Calculated properties

Calculations on RbHIF$_7$ [P$\bar{1}$, No. 2] with r2SCAN meta-GGA yield a formation energy from the elements of -2.01 eV/atom.
With r2SCAN meta-GGA, we obtain for YMgAl3 [Cmcm] a 4d-projected local density of states at the Fermi level per eV per yttrium atom of 0.49 and a 3p-projected local density of states at the Fermi level per eV per aluminum atom of 0.23.